formula, symmetry, system, theory, remark, surface energy σ [J/m²], experimental value
RuCuAl2, "P4/mmm, No. 123", "(110) surface, 4.3 Å thick", SevenNet-l3i5 (machine-learned potential), -, 1.6, -
CrTiHfN3, "I4mm, No. 107", "(110) surface, 8.6 Å thick", MACE-MPA-0 (machine-learned potential), -, 1.2, -
ZrTaIr2Si2, "Pmn21, No. 31", "(100) surface, 5.8 Å thick", GGA-PBE, -, 2.6, -
Ta4InTe4Se4, F-43m, "(001) surface, 16.8 Å film", PET-OMat-S (machine-learned potential), -, 0.2, -
TaNb2CN2, "Imm2, No. 44", "(010) surface, 4.4 Å thick", r²SCAN, -, 1.4, -
WPSb, Cmc21, "(010) surface, 12.1 Å film", PET-OMat-S (machine-learned potential), -, 0.9, -
MgZn2SeTe2, "Imm2, No. 44", "(010) surface, 8.6 Å thick", GGA-PBEsol, -, 0.4, -
lautite (CuAsS), Pnma, "(001) surface, 5.4 Å film", r²SCAN, -, 0.9, -
TaMoC2, "P-6m2, No. 187", "(11-20) surface, 7.4 Å thick", r²SCAN, -, 3.1, -
HfSnS4, Imma, "(110) surface, 10.2 Å film", GGA-PBE, doubtful: it includes the strain energy of another functional's geometry, 0.3, -
3R delafossite YCuO2, -, "(11-20) surface, 3.5 Å thick", GGA-PBEsol, -, 0.9, -
Cd3STe2, "I-4m2, No. 119", "(100) surface, 9.1 Å thick", GGA-PBE, -, 0.2, -
Ga2AlPAs2, "Imm2, No. 44", "(010) surface, 12.0 Å thick", GGA-PBE, -, 0.5, -
Pd, Fm-3m, "(111) surface, 13.4 Å film", GGA-PBEsol, -, 1.7, "Pd (fcc, Fm-3m): mean surface energy = 2.1 J/m²"
GaAl2, "C2/m, No. 12", "(001) surface, 14.1 Å thick", PET-OMAD-S (machine-learned potential), -, 0.8, -
rhombohedral elemental bismuth, "R-3m, No. 166", "(0001) surface, 11.5 Å thick", PET-MAD-S 1.6 (machine-learned potential), -, 0.2, Bi (phase not stated): mean surface energy = 0.5 J/m² (513 K)
alpha-quartz GeO2, P3121, "(0001) surface, 7.7 Å film", r²SCAN, doubtful: it includes the strain energy of another functional's geometry, 0.9, -
HfVO4, "Cmmm, No. 65", "(010) surface, 13.3 Å thick", revPBE, doubtful: it includes the strain energy of another functional's geometry, 0.4, -
Zn3SSe2, "Cmc21, No. 36", "(100) surface, 17.6 Å thick", PBE+D3(BJ), doubtful: it includes the strain energy of another functional's geometry, 0.6, -
TiPd2Ag, "Pmmn, No. 59", "(100) surface, 9.2 Å thick", EAM (force field), -, 1.3, -
CoNiSi2, "P21, No. 4", "(001) surface, 4.5 Å thick", revPBE, doubtful: it includes the strain energy of another functional's geometry, 1.4, -
magnesium telluride, "F-43m, No. 216", "(110) surface, 11.5 Å thick", r²SCAN, -, 0.4, -
PdAuCuSn2, "P3m1, No. 156", "(11-20) surface, 8.9 Å thick", r²SCAN, -, 0.7, -
ordered InP0.5Sb0.5, "P3m1, No. 156", "(11-20) surface, 8.9 Å thick", PET-OMat-S+D3(BJ) (machine-learned potential), -, 0.5, -
WMoN, I41md, "(110) surface, 4.5 Å film", GGA-PBEsol, -, 3.1, -
ordered Sc0.5In0.5N, "R-3m, No. 166", "(11-20) surface, 9.8 Å thick", GGA-PBE, doubtful: it includes the strain energy of another functional's geometry, 1.9, -
FeCoB, Fmmm, "(110) surface, 7.1 Å film", GGA-PBEsol, -, 3.0, -
ordered Sn0.5Ge0.5Se0.5Te0.5, "R3m, No. 160", "(11-20) surface, 6.3 Å thick", optB88-vdW, doubtful: it includes the strain energy of another functional's geometry, 0.5, -
NaMoO2, R-3m, "(11-20) surface, 8.5 Å film", r²SCAN, doubtful: it includes the strain energy of another functional's geometry, 1.2, -
CrMnB8, C2/m, "(100) surface, 8.1 Å film", GGA-PBEsol, doubtful: it includes the strain energy of another functional's geometry, 4.2, -
VGe2Sb, "R3m, No. 160", "(11-20) surface, 5.5 Å thick", GGA-PBEsol, -, 0.7, -
Ga3PAsSb, "P3m1, No. 156", "(11-20) surface, 6.2 Å thick", WC, doubtful: it includes the strain energy of another functional's geometry, 0.6, -